Simulation summary

gaseous GaF3(py), name: trifluoro(pyridine)gallium by ωB97X-D3(BJ) -> Ga-F distance (center to ligand) 1.762 Å, Ga-N distance 2.018 Å, smallest F-Ga-F angle 114 degrees, largest F-Ga-F angle 119 degrees, smallest F-Ga-N angle 100 degrees, largest F-Ga-N angle 105 degrees
gaseous GaFCl2, name: dichlorofluorogallium by ωB97X-D3(BJ) -> Ga-F distance 1.737 Å, Ga-Cl distance (center to ligand) 2.101 Å, Cl-Ga-Cl angle 123 degrees, smallest Cl-Ga-F angle 118 degrees, largest Cl-Ga-F angle 119 degrees
the transition state of the gas-phase abstraction GaF3 + H → GaF2 + HF, doublet path by ωB97X-D3(BJ) -> Ga-F distance (breaking bond) 1.93 Å, Ga-F Mayer bond order (breaking bond) 0.59, H-F distance (forming bond) 1.31 Å, H-F Mayer bond order (forming bond) 0.34
the gas-phase ligand exchange GaF3 + SiH2Cl2 → GaHF2 + SiHCl2F by ωB97X-D3(BJ) -> Ga-F distance (reacting bond in the first reactant) 1.73 Å, Ga-F Mayer bond order (reacting bond in the first reactant) 1.06, Hirshfeld charge on the Ga in the first reactant 0.83 e, Si-H distance (reacting bond in the second reactant) 1.47 Å, Si-H Mayer bond order (reacting bond in the second reactant) 0.94, Hirshfeld charge on the Si in the second reactant 0.35 e
gaseous GaF2 by PBE0-D3(BJ) -> Ga-F distance (centre to ligand) 1.749 Å, intrinsic atomic orbital charge on the central Ga 1.08 e, Bader charge on the central Ga 1.41 e
bimolecular gas-phase insertion step SiCl2 + GaF3 → Ga(SiCl2F)F2 by ωB97X-D3(BJ) -> Ga-F distance (broken bond, in the product) 3.28 Å, Ga-F Mayer bond order (broken bond, in the product) 0.00, Ga-Si distance (new bond in the product) 2.37 Å, Ga-Si Mayer bond order (new bond in the product) 0.90, Si-F distance (new bond in the product) 1.59 Å, Si-F Mayer bond order (new bond in the product) 1.18
gaseous GaF(OH)⁺, singlet, cation of: fluoro(hydroxo)gallium by ωB97X-D3(BJ) -> Ga-F distance 1.669 Å, Ga-O distance 1.694 Å, F-Ga-O angle 173 degrees
the product complex of the gas-phase protolysis GaF3 + HCl → GaClF2 + HF, singlet by ωB97X-D3(BJ) -> Ga-F distance (bond that the reaction breaks) 2.15 Å, Ga-F Mayer bond order (bond that the reaction breaks) 0.30, H-Cl distance (bond that the reaction breaks) 3.77 Å, H-Cl Mayer bond order (bond that the reaction breaks) 0.00, Ga-Cl distance (bond that the reaction forms) 2.10 Å, Ga-Cl Mayer bond order (bond that the reaction forms) 1.19
bimolecular gas-phase exchange GaF3 + Al(CH3)3 → Ga(CH3)F2 + Al(CH3)2F by ωB97X-D3(BJ) -> Ga-F distance (reacting bond in the first reactant) 1.73 Å, Ga-F Mayer bond order (reacting bond in the first reactant) 1.06, Hirshfeld charge on the Ga in the first reactant 0.83 e, Al-C distance (reacting bond in the second reactant) 1.96 Å, Al-C Mayer bond order (reacting bond in the second reactant) 1.05, Hirshfeld charge on the Al in the second reactant 0.59 e